Compound & Space group & System & Theory & Result \\
\hline
(B2P3H12)(BF4) & P1 & - & r²SCAN+rVV10 & bulk modulus 11 GPa \\
Ge5Te2 & P-4m2 & - & rev-vdW-DF2 & formation energy 0.0 eV/atom \\
LaSiP2F & Pca2_1 & - & r²SCAN & density 4.22 g/cm³; energy above competing phases -17 meV/atom; cohesive energy 5.05 eV/atom \\
CoGa4 & R-3m & (11-26) slab, no spin & r²SCAN & surface energy 1.1 J/m2 \\
Ti3Cu3O & Fd-3m & - & r²SCAN & largest atomic moment 0.26 μB; magnetisation 0.19 T; size of the spin polarisation at Fermi level 13 %; lead of parallel spins over the best other order 14 meV per magnetic atom \\
CuAlAs4 & Pc & - & HSE & calculated band gap 1.1 eV \\
CsGaTe2 & I4/mcm & - & r²SCAN+rVV10 & magnetic moment 0.0 μB/atom \\
ordered Cd0.5Zn0.5Te & I-42d & - & PBEsol, with HSE06's band energies & weighted hole mobility, the mobility times the density-of-states mass to the power 3/2 72 cm²/(V s); hole mobility in the basal plane, where the crystal is tetragonal, trigonal or hexagonal 150 cm²/(V s) \\